First-principles data

When monoclinic BaFeGe$_2$ (C2/m, no. 12) is calculated with r2SCAN, the states at the Fermi level per eV per atom of its element (Ba 5d) is 0.30, the states at the Fermi level per eV per atom of its element (Fe 3d) is 0.69, the states at the Fermi level per eV per atom of its element (Ge 4s) is 0.039 and the states at the Fermi level per eV per atom of its element (Ge 4p) is 0.30.
We ran r2SCAN on trigonal Zr$_{10}$Bi$_7$ (P$\bar{3}$1m, no. 162) and found that its states at the Fermi level per eV per atom of its element (Zr 4d) is 0.89, its states at the Fermi level per eV per atom of its element (Bi 6s) is 0.016 and its states at the Fermi level per eV per atom of its element (Bi 6p) is 0.11.
When tetragonal SrGe$_3$ (I4/mmm, no. 139) is calculated with r2SCAN, the states at the Fermi level per eV per atom of its element (Sr 4d) is 0.27, the states at the Fermi level per eV per atom of its element (Ge 4s) is 0.053 and the states at the Fermi level per eV per atom of its element (Ge 4p) is 0.35.
We ran r2SCAN+rVV10 on monoclinic BaAsF (C2/m, no. 12) and found that its states at the Fermi level per eV per atom of its element (Ba 5d) is 0.051, its states at the Fermi level per eV per atom of its element (As 4s) is 0.024, its states at the Fermi level per eV per atom of its element (As 4p) is 0.21 and its states at the Fermi level per eV per atom of its element (F 2p) is 0.003.